[PBE+D3(BJ)+U] CdSnO₂ [P4mm, tetragonal]: theoretical direct gap Eg,dir = 1.100 eV
[LDA] WRuSi [P-62m] (remark: doubtful: it includes the strain energy of another functional's geometry): E_f = -0.26 eV atom⁻¹
[GGA-PBEsol] In₂Ga₃AlSb₆ [Pmm2, orthorhombic], (100)-plane biaxial strain: -1.2%: theoretical E_gap = 0.00 eV
[GGA-PBE] LaCr₄Fe₅Ge₄ [I4/mcm, tetragonal]: E_f = -0.11 eV atom⁻¹
[LDA] TiTaSi₄ [Amm2, orthorhombic], +1.5% biaxial strain in (001), no Poisson relaxation: DOS near EF (about ±0.2 eV) = 0.435 states/eV per atom, strain-induced change in total energy = 8.496 meV/atom, mean in-plane stress σ∥ (positive = tensile) = 5.976 GPa
[GGA-PBE] ScGeSbTe₄ [F222, orthorhombic]: volume = 31.0 Å3/atom
[GGA-PBEsol] YInTe₂Cl₂, freestanding sheet: hole effective mass mh* harmonically averaged over directions = 0.742 m₀
[vdW-DF-C09] PbMgS₂ [P6̄m2, hexagonal]: theoretical E_gap = 0.00 eV